First-principles data

DFT-HSE06 gives chlorine incorporated in place of oxygen in a low-density amorphous InGaZnO4 network (mass density 5.53 g/cm³) (at an O site originally bonded to Ga at 1.86 Å, Zn at 1.96 Å, In at 2.11 Å) (remark: a learned potential made the glass; not checked against measurements; one site in one model) a ΔE_rxn of O vacancy filling (½Cl2 reference, charge 0 → +1, E_F = E_C, negative when favored) of -2.32 eV and a ΔE_rxn of O vacancy filling (½Cl2 reference, charge +2 → +1, E_F = E_C, negative when favored) of -2.47 eV.
HISS predicts that F_O in amorphous In-Zn oxide (In:Zn = 1:2) (at an O site originally bonded to Zn at 2.02 Å, Zn at 2.04 Å, In at 2.09 Å, In at 2.16 Å) (remark: a learned potential made the glass; not checked against measurements; one site in one model) has a ΔE_rxn of O vacancy filling (½F2 reference, charge 0 → +1, E_F = E_C, negative when favored) of -4.69 eV and a ΔE_rxn of O vacancy filling (½F2 reference, charge +2 → +1, E_F = E_C, negative when favored) of -4.73 eV.